Computed values

At the LAK ΔSCF on r²SCAN geometries level, an O atom (neighbours Zn at 1.98 Å (which has 4 O), Zn at 1.99 Å (4 O), Zn at 2.02 Å (4 O), In at 2.15 Å (5 O)) in amorphous In-Zn oxide (In:Zn = 1:2) (defect-free, quenched sample 4) (remark: not checked against measurements; a learned potential made the glass) shows a XPS chemical shift ΔEb of the O 1s level relative to its mean in the defect-free film of 0.46 eV. At the HISS + one-dimensional multiphonon theory with HSE06 coupling level, a Sb_Hf center in ZrHfO4 (space group Pc) (overall spin moment 1 μB when the defect charge is -2, 0 μB when it is -3, metastable arrangement when it is -3) (remark: one charge is never the lowest (negative U); the same atoms are lower as another defect; such values missed their lab check badly, and real capture can be far faster) shows a σn(T = 300 K) for direct multiphonon capture of an electron at a defect of charge -2 of 3.2e-20 cm². At the HSE06 on r²SCAN geometries level, a Ga atom (bonded to 4 O; 3.75 Å from the defect) at an O vacancy (charge 0; the missing O was bonded to 1 In and 2 Ga; nearest metals Ga at 1.6 Å, In at 1.9 Å, Ga at 2.4 Å, Zn at 2.8 Å and In at 3.6 Å) in non-crystalline In–Ga–Zn oxide with [In]:[Ga]:[Zn] = 1:2:1 (remark: such values missed their lab check; a learned potential made the glass) shows a ⁷¹Ga quadrupole coupling constant (C_Q) of 18.6 MHz. At the r²SCAN level, the Au_Si-Li_i associate in diamond cubic Si (global-minimum configuration found for each charge state) (remark: the spin is unsure) shows a V_rel (q = +1, EF = VBM) of 9.6 Å^3, an Ω_rel for q = +1 with EF at the conduction-band minimum of 6.8 Å^3, a slope of defect formation energy vs. (001) biaxial tensile strain, charge state +1, Fermi level at VBM of -74 meV/%, a strain sensitivity of the defect formation energy under [110] uniaxial tensile stress, signed minimum over orientations (q = +1, Fermi level at VBM) of -36 meV/% and a maximum strain derivative of the defect formation energy over orientations, uniaxial tension along [110], charge state +1, Fermi level at the VBM of -33 meV/%. According to HSE06 on r²SCAN geometries, an O atom (bonded to 3 In at 2.11 to 2.19 Å) (the lower in coupling of 2 such) in amorphous In2O3 (non-defective cell, melt-quench realization 7) (remark: such values missed their lab check; a learned potential made the glass; the sign means little, as η is near 1) has a C_Q (e²qQ/h) of ¹⁷O of 2.09 MHz. At the rev-vdW-DF2//r²SCAN+rVV10 level, the reaction N-H* + Ti(OEt)4 → N-Ti(OEt)3* + EtOH (first ligand exchange) on β-Si3N4(0001) functionalized with 6.0 NH2 and 6.0 NH per square nanometer (cell area 1.50 nm²) (remark: r2SCAN+rVV10 missed its lab check on barriers) shows a reaction barrier with respect to the adsorbed initial state of 0.63 eV, a TS energy relative to isolated reactants of -0.26 eV, a reverse activation energy relative to the adsorbed products of 0.15 eV and an overall energy barrier including desorption (largest rise from any state to a subsequent one) of 1.04 eV. According to LAK on r²SCAN geometries, an In atom (bonded to 6 O; 3.72 Å from the defect) at an O vacancy (charge +2; the missing O was bonded to 3 Ga; nearest metals Ga at 1.6 Å, Ga at 2.0 Å, Ga at 2.1 Å, In at 2.9 Å and Ga at 3.6 Å) in indium gallium oxide (amorphous, 1 In per 5 Ga) (remark: such values missed their lab check, which had only other elements; a learned potential made the glass) has a ¹¹⁵In NQCC (C_Q) of -287 MHz. At the r²SCAN level, near-interface N vacancy in HfO2/GaN(0001) (3.5 Å into the GaN from interface 2, the N face, (000-1), of GaN against HfO2, at a site bonded to 4 Ga, Fermi level at the VBM of GaN, against N2 molecules) (remark: one site in one model; not checked against measurements) shows a formation energy, charge state +3 of 1.03 eV, a formation energy, charge state +2 of 1.29 eV, a formation energy, charge state +1 of 1.48 eV, a formation energy, charge state 0 of 4.08 eV and a formation energy, charge state -1 of 6.53 eV. According to RPBE, AlTi2C (space group P63/mmc) (MAX phase, (0001)[2-1-10] shear, other stresses relaxed) has a true (Cauchy) shear stress when sheared by 15.8% of 9.71 GPa and a true (Cauchy) shear stress when sheared by 17.5% of 9.03 GPa. According to r²SCAN+rVV10, a single Nb adatom on Ru(0001), with a full layer of H in fcc hollows has an adatom–H bond length (shortest) at the lowest-barrier diffusion transition state of 2.10 angstrom, an adatom height at the transition state of the easiest hop, relative to the clean surface's outermost atom of 0.83 angstrom, a Bader charge at the transition state for the most favourable hop of 1.01 e and a size of the adatom's Hirshfeld spin moment at the activated state of the easiest hop of 0.00 μ_B. At the RPBE//r²SCAN+rVV10 level, the removal of one surface atom as GaBr3(g) on GaN(0001), with OH on three in four of the top Ga atoms and H2O on the rest, after replacing 8.6 OH per nm² by Br (1.05 nm² cell) (remark: not checked against measurements; a rebuilt layer, which a real surface needn't reach; an upper bound; the polar slab has an unscreened field; the starting surface has a lower form) shows a removal energy of the most easily removed site found, with surface species providing any ligands of 0.59 eV. At the RPBE level, H hopping along the Ir/TiN coincidence interface (Ir(111) ∥ TiN(111), N-terminated) (domain-matched at 16:13 surface unit cells, 13.9° twist, TiN carrying strains of 0.8% and 0.8%) (remark: the same calculation in r2SCAN missed its lab check; an idealized interface) shows a migration activation energy Em of the H interstitial along [-101] of 0.81 eV and a migration activation energy Em of the H interstitial along [1-21] of 0.81 eV.